Computed values

Ta₉Sn₂Pb intermetallic (C2/m), (100) biaxial strain, ε = -1.2%
functional: PBEsol
remark: without LO-TO splitting
highest Γ-point phonon frequency: 212 cm^-1

In₃PAs₂ (I4̄m2)
functional: MS0
remark: doubtful: the gap is so narrow that the bands may be inverted
direction-averaged hole mass m_h (harmonic mean): 0.051 mₑ

rock-salt TiN (Fm-3m), +2.4% biaxial strain in the (111) plane, other dimensions held
functional: GFN1-xTB (tight binding)
strain energy per atom: 18.43 meV/atom
mean in-plane stress (negative in compression): 11.54 GPa

Tl₂ZrCl₄IBr (Cm)
functional: SOGGA
remark: doubtful
direction-averaged hole mass m_h (harmonic mean): 1.273 mₑ

tungsten molybdenum carbide W₃MoC₄ (Amm2)
functional: PBEsol
θ_D from elastic constants: 682.9 K

tungsten iridium oxide WIrO₄ (Cmmm)
functional: HSE06
calculated VBM–CBM gap: 0.00 eV

Sc2N (P63mc), +1.2% biaxial strain in the (11-20) plane
functional: PET-MAD-S 1.6 (machine-learned potential)
remark: without LO-TO splitting
highest Γ-point phonon frequency: 440 cm^-1

NaNbOCl₄ (C2)
functional: rVV10
remark: without LO-TO splitting
highest Γ-point phonon frequency: 666 cm^-1

BeCdPb2Bi4 (I-4)
functional: PBEsol
min. optical phonon freq. at Γ (imag. as negative): 20.12 cm^-1

sodium thallium indium iodide Na₂TlInI₄ (P2/m)
functional: PBEsol
E_form: -1.02 eV atom⁻¹

MgZr₃ intermetallic (Cmcm)
functional: r2SCAN
N(E) within ~0.2 eV of E_F: 0.998 states/eV per atom
Voigt–Reuss–Hill shear modulus: 26.02 GPa
Young's modulus (Voigt–Reuss–Hill average): 70.32 GPa
Hill-averaged Poisson ratio: 0.351
longitudinal wave speed c_L in a polycrystal: 4.589 km/s
S-wave velocity of the polycrystalline material: 2.197 km/s

magnesium hexafluorotitanate (C2/m)
functional: r2SCAN
E_form: -3.76 eV atom⁻¹

zinc-blende GaSb (F-43m), +2% biaxial strain in the (001) plane
functional: r2SCAN+D4
strain energy per atom: 6.155 meV/atom
mean in-plane stress (negative in compression): 1.703 GPa

Al₂SbAs (P4̄m2)
functional: LC-ωPBE
calculated VBM–CBM gap: 5.39 eV

lanthanum silver nitride La₃AgN₃ (P4/mmm)
functional: HSEsol
N(E) within ~0.2 eV of E_F: 0.272 states/eV per atom

Rh2O3(II)-type indium(III) oxide, (010) biaxial strain, ε = +1.5%
functional: PET-OMat-S (machine-learned potential)
strain energy per atom: 4.647 meV/atom
mean in-plane stress (negative in compression): 3.747 GPa

YMgAl (Imma)
functional: HSE06
E_form: -0.33 eV atom⁻¹

GaAl3N4 (C2/m), -3% biaxial strain in the (001) plane
functional: r2SCAN
cell volume per atom: 8.2 Å3/atom

strontium hafnium oxide Sr₂Hf₃O₈ (C2/m)
functional: PBEsol
direction-averaged hole mass m_h (harmonic mean): 2.548 mₑ
Voigt–Reuss–Hill shear modulus: 50.15 GPa
Young's modulus (Voigt–Reuss–Hill average): 131.7 GPa
Hill-averaged Poisson ratio: 0.313
longitudinal wave speed c_L in a polycrystal: 5.065 km/s

silver aluminum indium telluride Ag₃AlIn₂Te₆ (C2)
functional: PBEsol
E_form: -0.23 eV atom⁻¹

SC16 gallium arsenide, +2.25% biaxial strain in (111), no Poisson relaxation
functional: LAK
calculated VBM–CBM gap: 0.00 eV
expt.: unstrained GaAs (zincblende, F-43m): band gap = 1.4 eV

BiSb3Te6 (Cm)
functional: rVV10
E_form: -0.13 eV atom⁻¹

PdAu₂In intermetallic (P4/mmm)
functional: HSE06
N(E) within ~0.2 eV of E_F: 0.320 states/eV per atom
mean carrier speed at the Fermi energy: 9.964 10⁵ m/s

strontium platinum oxide SrPtO₃ (Imma), (100) biaxial strain, ε = +2%
functional: HSE06
cell volume per atom: 12.6 Å3/atom